Task: estimate the RPBE//r2SCAN+rVV10 result for the reaction O-H* + AlEt3 → O-AlEt2* + C2H6 (first ligand exchange) on α-cristobalite SiO2(101) with 4.9 single silanols per nm² (1.63 nm² cell) (remark: r2SCAN+rVV10 missed its lab check on barriers).
Answer: activation energy from the adsorbed state 0.41 eV, ΔETS with reactants at infinite separation as reference 0.39 eV and reverse reaction barrier relative to the adsorbed product state 1.77 eV

Q: What does r2SCAN+rVV10 give for a shorted capacitor of wurtzite Al0.67Sc0.33N (0001) between SrO-ended SrMoO3(001) electrodes (8 cation planes thick, ordered alloy with zigzag chains of the rarer cation, cubic perovskite SrMoO3 strained to fit the film, abrupt single-domain model) (remark: not checked against measurements)?
A: The lower principal epitaxial strain of the electrode on the film (tensile positive) is 0.1 % and the maximum in-plane principal strain applied to the electrode to match the film (positive for tension) is 4.5 %.

Task: estimate the binary-encounter-Bethe (BEB) theory on Hartree-Fock orbitals with an ωB97M-V threshold result for gaseous InMe2(OMe) (name: methoxodimethylindium) (remark: not checked against measurements).
Answer: total electron impact ionisation cross-section at 70 eV 14.4 Å², total electron impact ionisation cross-section at 100 eV 14.2 Å², total electron impact ionisation cross-section at 200 eV 11.6 Å², total electron impact ionisation cross-section at 500 eV 7.06 Å² and total electron impact ionisation cross-section at 1000 eV 4.35 Å²

Task: estimate the DFT-PBEsol result for rutile-phase TiO2 in which, per 16 formula units, N occupies 2 of the O sites and 1 O site is left empty (lowest-energy configuration found, relaxed to zero stress, space group Cm, parent rutile axes with a ≤ b) (remark: not checked against measurements; undoped rutile TiO2 comes out much too soft; includes local shifts around the defects).
Answer: site-averaged Ti polar displacement δa 0.033 Å, mean polar off-centring of titanium along the b axis 0.033 Å and site-averaged Ti polar displacement δc 0.040 Å